* a Se vacancy with added 2 F near the interface of amorphous Al2O3 on monolayer WSe2, 1.6 Å into the monolayer WSe2 from interface 1: HISS (remark: one site in one model; includes a wider rearrangement of the stack; the same calculation in HSE06 missed its lab check) 0/-1 transition energy above the valence-band top of single-layer WSe2 0.95 eV
* interstitial O near the interface of amorphous HfO2 on monolayer WSe2, 6.8 Å into the amorphous HfO2 from interface 2, bonded to 3 Hf at charge 0, bonded to 3 Hf at charge -2: TASK (remark: one site in one model; one charge is only metastable; the defect moves or rebonds away from this site; its depth differs with its charge; the same calculation in HSE06 missed its lab check) 0/-2 transition energy above the valence-band top of single-layer WSe2 -1.08 eV